transition-state theory on HSE06-D3(BJ)//r2SCAN+rVV10 gives the reaction Hf(NEtMe)4 → HfC12H32N4(H)* (in which the surface's O-H bond parts, with what it took from the surface in brackets; Hf(NEtMe)4 = tetrakis(ethylmethylamido)hafnium) at a full inhibitor layer of acetylacetone (enol) (bound by Hacac + OH* → C5H7O2* + H2O; 3.3 per nm²), less one molecule per cell, on non-crystalline HfO2 with 6.7 surface OH groups per square nanometer (supercell area 1.19 nm², p_gas = 10 Pa) (remark: not checked against measurements; a product has no bond to the surface, and might desorb; crowded by its periodic images; one patch of a glass that a learned potential made; the product can fall back, so it assumes a further step that takes 1 s; with estimated vibrations) a log10 of the net rate per site in s⁻¹ at 150 °C, for this reaction in the absence of competing ones of -21.3, a log10 of the net rate per site in s⁻¹ at 250 °C, for this reaction in the absence of competing ones of -20.7 and a log10 of the net rate per site in s⁻¹ at 350 °C, for this reaction in the absence of competing ones of -20.3.

transition-state theory on optB88-vdW//r2SCAN+rVV10 predicts that the reaction O-H* + Y(MeCp)3 → O-Y(MeCp)2* + MeCpH (Y(MeCp)3 = tris(methylcyclopentadienyl)yttrium) on amorphous SiO2 with 4.1 OH per nm² (1.45 nm² cell, gas at 10 Pa) (remark: r2SCAN+rVV10 missed its lab check on sticking probabilities; one patch of a glass that a learned potential made; the slab has a lower form) has a log10 of the net rate per site in s⁻¹ at 150 °C, for this reaction in the absence of competing ones of 4.2, a log10 of the net rate per site in s⁻¹ at 250 °C, for this reaction in the absence of competing ones of 4.1, a log10 of the net rate per site in s⁻¹ at 350 °C, for this reaction in the absence of competing ones of 4.1 and a log10 of the net rate per site in s⁻¹ at 450 °C, for this reaction in the absence of competing ones of 4.0.